Computed values

* rhombohedral LaScP2(11-20) (R-3m), film 11.9 angstroms in thickness: HSE06 hybrid DFT calculated band gap 0.0 eV
* La2PdIn2 (C2/m), (010) surface, 6.0 Å film: rev-vdW-DF2 density of states within about 0.2 eV of the Fermi level 0.896 states/eV per atom
* monoclinic CaOBr (C2/m), sheet, 2 monolayers: MACE-MPA-0+D3(BJ) (machine-learned potential) cleavage energy 0.2 J/m²
* MoP2 (P21): HSE06 hybrid DFT density of states within about 0.4 eV of the Fermi level 0.121 states/eV per atom
* Pb2Sn4Zn2SeS7 (P1): GGA-PBEsol formation energy -0.5 eV per atom
* tetragonal Y2PoTe (P4/mmm): optB86b-vdW calculated band gap 0.0 eV
* tetragonal Mn2Fe2Co (I4/mmm): GGA-PBEsol lattice constant a 2.764 Å, lattice constant c 14.21 Å
* Cs2SiH6 (Fm-3m), neutral H interstitial, 36-atom cell: r2SCAN+D4 calculated widest gap near the Fermi level 2.118 eV, calculated gap between filled and empty levels 0.425 eV
* trigonal Cr2Ti3NbN6 (P3m1), Bi_Nb center, on 1 of 4 sublattice sites: HSE06 hybrid DFT net spin moment of the cell 17.08 μB, largest spin moment on one atom 2.600 μB
* tetragonal SiSe2 (P-4m2), sheet, layer count 1: rVV10 electron effective mass 0.25 electron masses
* orthorhombic PtNiCu3 (Imm2): OFR2 calculated band gap 0.0 eV
* monoclinic CrPd2Au6(001) (C2/m), film 12.1 angstroms in thickness: PET-OMat-S (machine-learned potential) (remark: not the ground state) surface energy 1.0 J/m²